Computed values

Formula  Space group  System  Functional  Remark  Formation energy [eV]
MnNb2Ta2  I4/mmm, no. 139  neutral missing Ta atom, 25-atom supercell, elemental reference states  SCAN  doubtful: it includes the strain energy of another functional's geometry  4.21
Sn3In5Au4  Fmm2, no. 42  neutral missing In atom (site 1 of 3), 24-atom supercell, elemental reference states  PET-OMat-S (machine-learned potential)  -  0.62